Computed values

With PET-MAD-S 1.6 (machine-learned potential), we obtain for Sr₃CdF₈ [Pm-3m, cubic] an enthalpy of formation of -3.82 eV atom⁻¹.

Calculations on Ti₃MoAl₈ [Imm2, orthorhombic] with DFT-PBEsol yield an enthalpy of formation of -0.37 eV atom⁻¹.

Calculations on Fe substituting for Pt in BaPtSb [P-6m2] (1 in 8) with MACE-MPA-0 (machine-learned potential) yield a substitution energy E_sub of 1.96 eV.

With DFT-PBE, we obtain for Sb substituting for Se (next to 2 Mo and 1 W) in a sheet of WMoSe4 (1 in 24) a workfunction of 5.10 eV.

With DFT-PBEsol, we obtain for the (100) surface plane of WTiO₄ [Imm2, orthorhombic] (film thickness 8.0 Å) an EA of 3.32 eV.

With DFT-PBE, we obtain for a substitutional silicon impurity at the phosphorus site (Si_{P}) (next to 4 Al) in In₃Al₃P₂Sb₄ [P3m1, trigonal] (16.7% Si-doped) a length of lattice vector a of 4.370 Å, a unit cell dimension c of 21.68 Å, a ⟨d_NN⟩ (dopant site, 4-fold coordination) of 2.554 Å and a per-atom volume change ΔV/V_0 of -0.004 %.

With DFT-PBEsol, we obtain for a neutral Zn-on-S antisite in zinc-blende ZnS [F-43m] (32-atom cell) a largest atomic spin magnetic moment of 0.255 Bohr magnetons.

With DFT-PBEsol, we obtain for a neutral vacant oxygen site (Va_{O}) (site 3 of 4) in SnGe₂SiO₈ [P2, monoclinic] (24-atom host supercell, chemical potentials taken from the elemental phases) an energy of formation of 3.61 eV.